{"formula": "SrBaTe2 (110)", "sg": "P4/mmm", "case": "10.2 Å film", "xc": "r²SCAN", "electron affinity [eV]": 2.35}
{"formula": "TiMo2TaSi4", "sg": "Pmm2", "case": "W substituting for Mo (next to 2 Mo, 6 Si and 4 Ta), 1 in 8", "xc": "HISS", "DOS within ~0.4 eV of E_F [states/eV per atom]": 0.331}